Computed values

Formula  Symmetry  Method  Result
CrTaO4  P2/c, monoclinic  r2SCAN+U  maximum local spin magnetic moment μ_spin within a sphere 2.44 μB
Ba3In8Ge3  Immm, orthorhombic  r²SCAN  average Bader charge of Ba 1.20 e; average Bader charge of In -0.24 e; average Bader charge of Ge -0.56 e
simmonsite Na2LiAlF6  -  r²SCAN  sodium electric field gradient (V_zz) -0.55 ×10²¹ V/m²; Na-site field-gradient asymmetry parameter 0.41; Na quadrupolar coupling magnitude 1.38 MHz; Na NQR frequency ν_NQR (highest line) 0.710 MHz; lithium electric field gradient (V_zz) -0.017 ×10²¹ V/m²; Li-site field-gradient asymmetry parameter 0.96
K2ErBiSe4  P2/m, monoclinic  r2SCAN+rVV10  minimum Er–Se interatomic distance 2.86 Å; minimum Bi–Se interatomic distance 2.94 Å; minimum K–Se interatomic distance 3.24 Å
CrMn6Ge6  P6/mmm, hexagonal  r²SCAN  ω_p 3.10 eV; root-mean-square Fermi velocity 4.06 ×10⁵ m/s; ρλ 24.0 ×10⁻¹⁶ Ω m²; minimum unscreened plasma frequency 2.64 eV; ħω_p (max) 3.85 eV; ρ × λ (best axis) 20.4 ×10⁻¹⁶ Ω m²
La2RhAu3Sn4  P-4m2, tetragonal  r²SCAN  density of states at the Fermi energy including spin-orbit interaction 0.51 per eV per atom
Sc6SiTe2  Pnma  r²SCAN  density of states at the Fermi energy including spin-orbit interaction 0.58 per eV per atom
cubic double perovskite BaBiO3  -  r²SCAN  lightness (L*) 36; a* 21; b* coordinate in CIELAB colour space -9; metric chroma C*_ab 23
MnScCr2Se6  R3  r²SCAN  resistivity–mean free path product along the worst axis 87.6 ×10⁻¹⁶ Ω m²; degree of spin polarization of the current 100 %
Ba4HfS6  R-3c, rhombohedral  r2SCAN+rVV10  incompressibility 50 GPa
RbYAuTe3  Cmcm  r2SCAN+rVV10  unscreened plasma energy of the conduction electrons 2.14 eV; smallest principal Drude plasma energy ħω_p 0.36 eV; lowest plasmon energy 12.78 eV; solar absorptance at zero transmittance 70 %; daylight transmittance of a 10 nm film 79 %; bandwidth of hyperbolic dispersion 0.44 eV
SrCaSi  P-62m, hexagonal  r²SCAN  minimum Ca–Si interatomic distance 3.05 Å; minimum Sr–Si interatomic distance 3.38 Å
La2Ag4Zn3In  P-4m2  r²SCAN  minimum Ag–Zn interatomic distance 2.57 Å; minimum Ag–In interatomic distance 2.75 Å; minimum La–Ag interatomic distance 3.33 Å
Ti2Zn2Al  Cmmm, orthorhombic  r²SCAN  C11 227 GPa; C12 75.4 GPa; C13 62.6 GPa; C22 217 GPa; C23 61.9 GPa; C33 203 GPa
Pd3ZnIn3  R-3m  r²SCAN  interband contribution to ε_2 at 3 eV 7.9; interband contribution to ε_2 at 5 eV 5.7
V2NiPd3  Pmm2, orthorhombic  r²SCAN  Fermi-level DOS projected onto V 3d orbitals (per eV per V atom) 0.95; Fermi-level DOS projected onto Ni 3d orbitals (per eV per Ni atom) 0.57; Fermi-level DOS projected onto Pd 4d orbitals (per eV per Pd atom) 0.23